DFT results

Compound, Space group, System, Theory, Seebeck coefficient S at T = 600 K and doping concentration 1e+18 cm⁻³ [uV/K], Seebeck coefficient S at T = 600 K and doping concentration 1e+19 cm⁻³ [uV/K], Seebeck coefficient S at T = 600 K and doping concentration 1e+20 cm⁻³ [uV/K], Seebeck coefficient S at T = 600 K and doping concentration 1e+21 cm⁻³ [uV/K]
CsAs3O8, "C2/c, monoclinic", hole-type charge carriers, r2SCAN+SOC, 709, 511, 313, 118